Simulation summary

(201) Zr$_5$Rh surface [#63] by DFT (r2SCAN) => vacuum work function 3.52 eV
Ti3CuO [Cmcm], (130) surface by DFT (r2SCAN) => vacuum work function 3.83 eV
(103) ZrTa$_2$C$_3$ surface [#71] by DFT (r2SCAN) => vacuum work function 3.31 eV
Ti5Ga4 [P63/mcm], (11-22) surface by DFT (r2SCAN) => vacuum work function 4.24 eV
(310) Y$_3$PbC surface [#221] by DFT (r2SCAN) => vacuum work function 2.93 eV
(51$\bar{3}$) Ni$_4$Au$_2$Si$_7$ surface [#12], no spin by DFT (r2SCAN) => vacuum work function 4.90 eV
B2 Co2 Er1 (116) [I4/mmm], spin-unpolarized by DFT (r2SCAN) => vacuum work function 3.70 eV
BaAu2Cd5 [Immm], (112) surface by DFT (r2SCAN) => vacuum work function 3.54 eV
CuAuSn [I4/mmm], (110) surface by r2SCAN+rVV10 => vacuum work function 4.54 eV
ScAu2Al [Fm-3m], (110) surface by DFT (LDA) => vacuum work function 4.20 eV
NbNi4As2 [P42/mnm], (201) surface, no spin by DFT (r2SCAN) => vacuum work function 4.67 eV
(001) Ba$_2$NbO$_4$ surface [#139] by DFT (r2SCAN) => vacuum work function 2.28 eV
(101) MnIn$_3$ surface [#136] by DFT (r2SCAN) => vacuum work function 4.18 eV
(11$\bar{2}$0) V$_3$Ru$_4$Si surface [#166] by DFT (r2SCAN) => vacuum work function 4.64 eV
Ca2As [I4/mmm], (103) surface by DFT (r2SCAN) => vacuum work function 2.47 eV
PrRuGe [P4/nmm], (001) surface by DFT (r2SCAN) => vacuum work function 2.37 eV
(0001) Fe$_5$Ge$_2$ surface [#166] by r2SCAN+rVV10 => vacuum work function 4.20 eV
(101) L10 FeNi surface by DFT (r2SCAN) => vacuum work function 4.90 eV
(110) MgWRu$_2$ surface [#225] by DFT (r2SCAN) => vacuum work function 4.48 eV
Sc2BeSi [P21/m], (100) surface by DFT (r2SCAN) => vacuum work function 3.13 eV
(11$\bar{2}$2) Hf$_3$Nb$_2$Ga$_3$ surface [#193] by DFT (r2SCAN) => vacuum work function 3.95 eV
(100) MnFeB surface [#12] by DFT (r2SCAN) => vacuum work function 3.92 eV
Fe8Co2Cu [C2/m], (101) surface by DFT (r2SCAN) => vacuum work function 3.96 eV
omeiite (OsAs2) [Pnnm], (101) surface by DFT (r2SCAN) => vacuum work function 4.97 eV
GdCoAl4 [Pmma], (211) surface by DFT (r2SCAN) => vacuum work function 4.21 eV
(101) Nb$_4$CoSi surface [#124], no spin by DFT-PBEsol => vacuum work function 4.16 eV
(041) Zr$_3$Co surface [#63] by DFT (r2SCAN) => vacuum work function 3.46 eV
(211) dicobalt nitride surface [#58] by DFT (r2SCAN) => vacuum work function 4.58 eV
(114) MnPd$_3$Zn$_{12}$ surface [#123] by DFT (r2SCAN) => vacuum work function 4.63 eV
(30$\bar{3}$1) ordered Zr$_{0.25}$Ti$_{0.75}$ surface [#194] by DFT (r2SCAN) => vacuum work function 3.79 eV
(100) CaPtGe surface [#198] by DFT (r2SCAN) => vacuum work function 3.57 eV
(0001) CrNb$_4$S$_8$ surface [#194] by r2SCAN+rVV10 => vacuum work function 4.56 eV